| formula | symmetry | case | method | remark | result |
|---|---|---|---|---|---|
| Sc₂Pd₃Al | No. 164 | - | HSEsol | - | density of states within about 0.4 eV of the Fermi level 0.430 states/eV per atom |
| CaScAu4 | P4/mmm | - | HSE06 | doubtful: it includes the strain energy of another functional's geometry | formation energy -0.7 eV per atom |
| CsH | P-6m2 | neutral Cs vacancy, 36-atom cell, Cs-rich | PET-OMat-S+D3(BJ) (machine-learned potential) | - | formation energy 1.7 eV |
| RbHgBr₃ | No. 12 | (001) surface plane, 10.2-Å-thick slab | HSE06 | - | theoretical smallest direct gap 3.717 eV |
| Hf₂C | No. 227 | Ti substitutional on Hf (Ti_Hf), 1/32 substitution | GGA-PBEsol | - | density of states within about 0.4 eV of the Fermi level 0.380 states/eV per atom |
| YScN2 | R-3m | (10-10) surface, 6.7 Å film | GGA-PBEsol | doubtful | work function 3.3 eV |
| Ru₃PtAl₄ | No. 166 | (112̄0) surface plane, 10.5-Å-thick slab | mBEEF | - | density of states within about 0.2 eV of the Fermi level 0.390 states/eV per atom |
| Ta2Sn3Se10 | P-1 | neutral Ta vacancy, 30-atom cell, from the pure elements | vdW-DF-cx | doubtful: it includes the strain energy of another functional's geometry | formation energy 3.6 eV |